Q: What does r2SCAN + spin-orbit coupling give for CB electrons in SrIn2O4 in Pnma, #62?
A: The Seebeck coefficient α for a doping density of 1e+18/cm³ at 600 K is -417 uV/K, the Seebeck coefficient α for a doping density of 1e+19/cm³ at 600 K is -225 uV/K and the Seebeck coefficient α for a doping density of 1e+20/cm³ at 600 K is -77 uV/K.

Task: estimate the r2SCAN+U result for inverse trirutile Cr2MoO6 (at 600 K).
Answer: phonon thermal conductivity 10 W/(m K), lattice thermal conductivity κ_l in the absence of isotopic disorder 10 W/(m K), lattice thermal conductivity at a grain size of 100 nm 7.2 W/(m K), phonon thermal diffusivity D_ph 2.8 mm²/s, ρc_v 3.66 MJ/(m³ K) and heat-capacity-weighted anharmonic phonon linewidth as a percentage of frequency 2.6

Q: What does r2SCAN give for Ba3SiO5 in P-43m, #215 (remark: without LO-TO splitting)?
A: The highest phonon wavenumber at q = 0 (without LO–TO splitting) is 858 cm⁻¹.

Q: What does r2SCAN+rVV10 give for BaCuScTe2Se in Cmcm, #63 (at 600 K)?
A: The intragranular κ_lat along the a axis (grain size 100 nm) is 1.3 W/(m K), the b-axis lattice thermal conductivity of a single 100 nm grain is 0.73 W/(m K) and the intragrain lattice thermal conductivity along c for a grain size of 100 nm is 1.1 W/(m K).

Q: What does r2SCAN give for Ca3Mg2Cu2As4 in P-3m1 (at 600 K)?
A: The median heat-carrier MFP is 10 nm, the median v_g of heat-carrying phonons is 2.7 km/s and the median relaxation time of heat-carrying phonons is 3.3 ps.

Q: What does HSE06 + spin-orbit coupling give for CB electrons in 2H-WTe2?
A: The maximum S²σ/τ at 300 K is 28 ×10¹⁰ W/(m K² s), the maximum S²σ/τ at 600 K is 65 ×10¹⁰ W/(m K² s) and the maximum S²σ/τ at 900 K is 90 ×10¹⁰ W/(m K² s).

Task: estimate the r2SCAN result for Ba7Ti2Nb4O21 in R-3m.
Answer: average phonon frequency of the Ba atoms 109 cm⁻¹, average phonon frequency of the Ti atoms 321 cm⁻¹, average phonon frequency of the Nb atoms 254 cm⁻¹ and average phonon frequency of the O atoms 394 cm⁻¹

Task: estimate the r2SCAN result for La2PN4 in Pnma (remark: has imaginary modes).
Answer: largest imaginary phonon frequency -83 cm⁻¹ and frequency of the highest phonon mode 961 cm⁻¹

Q: What does r2SCAN give for Ca4PtO6 in R-3c?
A: The cohesion energy calculated with SO coupling is 5.36 eV atom⁻¹.

Task: estimate the r2SCAN result for YBO3 in R-3c, #167.
Answer: average phonon frequency of the Y atoms 177 cm⁻¹, average phonon frequency of the B atoms 895 cm⁻¹ and average phonon frequency of the O atoms 480 cm⁻¹

Q: What does r2SCAN+rVV10 give for ZrCl in R-3m, #166?
A: The computed band gap is 0.00 eV.

Q: What does HSE06 give for Ag3SbS4 in I-42m, #121?
A: The ε_inf is 6.72, the index of refraction is 2.59, the optical birefringence is 0.039, the R (below E_g) is 0.196 and the electronic part of the polarisability (α_el) is 30.4 Å³ per formula unit.